According to RPBE//rev-vdW-DF2, the elementary step RhH(PF<sub>3</sub>)<sub>2</sub>* → RhH(PF<sub>3</sub>)* + PF<sub>3</sub>* on RhAl(110) with mixed Al/Rh termination (remark: no saddle, as the path falls straight to the products) has an activation energy along the proposed path, from the adsorbed reactant of 0.67 eV. According to optB88-vdW//rev-vdW-DF2, Ru–TMM bond scission on Ru(10-15) (Ru(TMM)(CO)<sub>3</sub>* → Ru(CO)<sub>3</sub>* + TMM*) (tmm: trimethylenemethane) (remark: the same calculation in rev-vdW-DF2 missed its lab check; an earlier saddle may be higher; it probably has a faster way to split; no saddle was found on the path) has an activation energy along the proposed path, from the adsorbed reactant of 0.34 eV and a highest energy on the proposed pathway, relative to the vapor-phase reactant of -4.24 eV. According to r2SCAN+rVV10//rev-vdW-DF2, BI<sub>2</sub>* dissociation to BI* + I* at the (111) surface of copper (remark: the same calculation in rev-vdW-DF2 missed its lab check; no saddle, as the path falls straight to the products) has an activation energy along the proposed path, from the adsorbed reactant of 0.03 eV. According to r2SCAN+rVV10//rev-vdW-DF2, the loss of one Cl atom from adsorbed MoO<sub>2</sub>Cl<sub>2</sub> to the Mo(110) surface, leaving MoO<sub>2</sub>Cl* and Cl*, at an oxygen precoverage of 6.2 atoms per nm² (surface cell area 1.12 nm²) (remark: the same calculation in rev-vdW-DF2 missed its lab check on clean surfaces' barriers; the layer rearranges into a higher form than its reference, and a lower one may exist; an adsorbed state may be short-lived; it may split as it lands; no saddle, and the path may rise further) has an activation energy along the proposed path, from the adsorbed reactant of 0.03 eV. At the rev-vdW-DF2 level, Ir(cyclo[CCHCHCHCH])(cod)* → Ir(cod)* + cyclo[CCHCHCHCH]* on Ir(211) (cod: 1,5-cyclooctadiene) (remark: this method missed its lab check; no saddle, and the path may rise further) shows an activation energy along the proposed path, from the adsorbed reactant of 0.55 eV. According to optB88-vdW//rev-vdW-DF2, dissociation of adsorbed SiHBr<sub>2</sub> into SiHBr* and Br* on Si-terminated TaSi<sub>2</sub>(10-12) (remark: the same calculation in rev-vdW-DF2 missed its lab check; no saddle was found on the path) has an activation energy along the proposed path, from the adsorbed reactant of 0.15 eV. At the optB88-vdW//rev-vdW-DF2 level, the decomposition of adsorbed SiI<sub>2</sub>N(C(CH<sub>3</sub>)(NCH<sub>3</sub>))(CH<sub>3</sub>) to adsorbed SiIN(C(CH<sub>3</sub>)(NCH<sub>3</sub>))(CH<sub>3</sub>) and an adsorbed iodine atom on the silicon-terminated (011) surface of IrSi (indexed with b < a < c) (remark: the same calculation in rev-vdW-DF2 missed its lab check; no saddle, as the path falls straight to the products) shows an activation energy along the proposed path, from the adsorbed reactant of 0.16 eV. According to r2SCAN+rVV10//rev-vdW-DF2, the reaction Ti(N(CH3)2)3(Cp)* → Ti(N(CH3)2)3* + (Cp)* on Al-terminated γ-TiAl(110) (remark: the same calculation in rev-vdW-DF2 missed its lab check; no saddle, and the path may rise further; the slab's lower magnetic state isn't used) has an activation energy along the proposed path, from the adsorbed reactant of 0.67 eV and a highest energy on the proposed pathway, relative to the vapor-phase reactant of -0.47 eV.